Computed values

Pd₂CaSi₂ in I4/mmm, no. 139 by SevenNet-l3i5 (machine-learned potential) => volume per atom 17.7 Å^3/atom
fluorite-type NiSi₂ by DFT-r2SCAN => a-axis lattice constant 5.380 Å, crystal density 4.899 g/cm3, average nearest-neighbor distance ⟨d_NN⟩ 2.330 Å, minimum first-shell coordination distance d_min of Si 2.330 Å, largest Si–ligand distance in the first coordination shell 2.330 Å; vs experimental value: a = 5.395 Å (fluorite), density = 4.83 g/cm³ (cubic, 298 K)
SnHfSr₂O₆ in P4/mmm, no. 123, 12 GPa by DFT (LDA) => volume per atom 12.5 Å^3/atom
Nb₂Ta₃C₅ in C2/m, no. 12 by MACE-MPA-0 (machine-learned potential) => Voigt–Reuss–Hill shear modulus 202.5 GPa, aggregate Young's modulus Y (VRH) 512.3 GPa, ν_H 0.265, aggregate compressional wave velocity V_P 7.391 km/s, v_t (polycrystal) 4.179 km/s, elastic-constant Debye temperature T_D 616.7 K
Sn₂CuPdAg₄ in Pm, no. 6, -0.75% equibiaxial strain in (001) by DFT-PBEsol => volume per atom 16.9 Å^3/atom
Pt₅Mo in Cm, no. 8, (001) plane strained biaxially by +3%, remaining dimensions unchanged by DFT-PBE => density of states N(E) averaged over approximately E_F ± 0.2 eV 1.004 states/eV per atom
IrRu₃ in Pmm2, no. 25, +1.5% equibiaxial strain in (010) by PET-MAD-S 1.6 (machine-learned potential) => volume per atom 14.0 Å^3/atom
Ti₂HfPb₃O₉ in Cmmm, no. 65 by SevenNet-l3i5+D3(BJ) (machine-learned potential) (remark: without LO-TO splitting) => highest phonon wavenumber at q = 0 (without LO–TO splitting) 790 1/cm
Cd₆Sb₃As in R3̄m, no. 166 by MACE-MPA-0 (machine-learned potential) => Voigt–Reuss–Hill shear modulus 5.33 GPa, aggregate Young's modulus Y (VRH) 15.20 GPa, second-order elastic constant C11 38.39 GPa, second-order elastic constant C12 29.79 GPa, second-order elastic constant C13 30.86 GPa, second-order elastic constant C33 49.58 GPa
CuH₄CoO₄ in P1̄, no. 2, under uniaxial strain of -1.6% in the [100] direction by rVV10 => magnetic moment per atom 0.40 μB per atom
Al₈P₃As₅ in Pm, no. 6, under uniaxial strain of -3.6% in the [001] direction by DFT (LDA) => theoretical electronic band gap 0.95 eV
Cr₂LaB₆ in Immm, no. 71, with the lattice vectors of ThCr₂B₆ by DFT (LDA) => density of states N(E) averaged over approximately E_F ± 0.2 eV 0.455 states/eV per atom
Ir₆ScBaSi₄ in P6/mmm, no. 191 by DFT-PBEsol => formation energy -0.70 eV per atom
Sn₂GeSiTe₈ in Pmmm, no. 47 by DFT-PBEsol => volume per atom 32.9 Å^3/atom
AlGaScN₃ in I4mm, no. 107, -3% equibiaxial strain in (001) by DFT-PBEsol => theoretical electronic band gap 0.60 eV
defect chalcopyrite In₂ZnSe₄ by DFT-PBEsol => a-axis lattice constant 5.675 Å, lattice parameter c 11.50 Å, crystal density 5.477 g/cm3, average nearest-neighbor distance ⟨d_NN⟩ 2.500 Å, minimum first-shell coordination distance d_min of Se 2.459 Å, largest Se–ligand distance in the first coordination shell 2.606 Å; vs experimental value: a = 5.711, c = 11.42 Å (defect chalcopyrite, 298 K), density = 5.44 g/cm³ (defect chalcopyrite)
B27 TiSi, under uniaxial strain of -1.2% in the [100] direction by PET-OMat-S (machine-learned potential) => volume per atom 14.9 Å^3/atom
SrLaGaO4 in I4mm, +1.5% biaxial strain in the (110) plane by HSE06@PBE => theoretical min. direct gap 5.370 eV
GaAlB2N4 in P3m1, at 4 GPa by DFT-PBEsol => theoretical min. direct gap 2.582 eV
TaHf₃S₆Se₂, 2D form, isotropic in-plane strain of +1.5% by DFT-PBE => density of states N(E) averaged over approximately E_F ± 0.2 eV 0.333 states/eV per atom, strain-induced change in total energy 5.102 meV per atom, mean in-plane 2D stress (positive = tensile) 1.375 N/m
ScYLu2O6 in R32 by DFT-PBEsol => a-axis lattice constant 5.681 Å, lattice parameter c 14.18 Å, crystal density 7.287 g/cm3, average nearest-neighbor distance ⟨d_NN⟩ 2.076 Å
GaZr in Pnma, no. 62 by DFT (LDA) (remark: doubtful: it includes the strain energy of another functional's geometry) => formation energy -0.70 eV per atom
Sb₂Se₂Te, 2D form, uniaxial strain of +2.25% in the sheet plane, transverse to the shortest primitive vector, no Poisson relaxation by DFT-r2SCAN => electron effective mass m* 0.12 m_0
Ga3AlN4 in P-43m, +1.6% biaxial strain in the (001) plane by DFT-PBEsol (remark: without LO-TO splitting) => highest phonon wavenumber at q = 0 (without LO–TO splitting) 683 1/cm
Al₂NiRh in P4/mmm, no. 123 by DFT-r2SCAN => formation energy -0.91 eV per atom
SnMnSe₃ in R3, no. 146 by DFT-r2SCAN => magnetic moment per atom 0.77 μB per atom
Sn₂TiSi₃O₁₂ in P2, no. 3 by PBE0+D3(BJ) => theoretical min. direct gap 6.065 eV
BaTe₃ in P4̄2₁m, no. 113 by DFT-PBEsol => volume per atom 33.3 Å^3/atom
In₈P₃As₅ in Pm, no. 6, Pm ordering, 46% unlike pairs by DFT-r2SCAN => volume per atom 27.4 Å^3/atom
AlTlSe₂ in I4/mcm, no. 140, (100) plane strained biaxially by +2.25%, remaining dimensions unchanged by DFT-PBE => theoretical min. direct gap 0.583 eV
TiHf2NbO8 in P2, -1.5% uniaxial strain along [010] by DFT-PBEsol => magnetic moment per atom 0.06 μB per atom
AlGa₂YN₄ in Pm, no. 6, (001) plane strained biaxially by -2.4%, remaining dimensions unchanged by DFT (LDA) => theoretical electronic band gap 1.88 eV